DFT results

Calculations on a suspended (0001)-oriented film, 1.39 nm in thickness, of titanium [P6₃/mmc] (6-monolayer film, J ∥ [11̄00], 300 K) with PBEsol on rescaled r2SCAN geometries (remark: not checked against measurements; functionals differ widely on its moments) yield a ballistic conductance per width of 15.4 G₀/nm, a ballistic conductance per cross-sectional area of 0.870 ×10¹⁵ S/m², a ratio to the bulk's ballistic conductance per area of 1.38, a ratio to the bulk's conductivity (at the same constant relaxation time) of 1.10 and a share of the ballistic conductance in the majority spin channel of 51 %. Calculations on one impact of a neutral 25 eV Ar atom on bare MgO(100) (incident along the normal, on a line that passes 0.62 Å from O at the top and 1.48 Å from Mg at the top, slab at 0 K, depths below the host's highest atom, negative above it) with r2SCAN molecular dynamics (remark: one trajectory, not a mean) yield a depth of the projectile (at 84.4 fs) of -0.49 Å, a depth of the projectile (at 122.9 fs) of -1.75 Å, a depth of the projectile (at 136.2 fs) of -2.41 Å, a depth of the projectile (at 148.5 fs) of -3.06 Å and a depth of the projectile (at 172.2 fs) of -4.35 Å.